First-principles data

r2SCAN+U+rVV10 gives CrNbO5 (P4/nmm) a maximum local magnetic moment of 0.84 μB, a magnetization of 0.13 T, a spin polarization ratio at the Fermi energy (absolute value) of 100 % and an energy by which FM order is favored over the best competing order of 10 meV per magnetic atom.

r2SCAN+U gives LaNiInRuO6 (P2/c) a maximum local magnetic moment of 1.67 μB, a magnetization of 0.00 T and an energy by which FM order is favored over the best competing order of -31 meV per magnetic atom.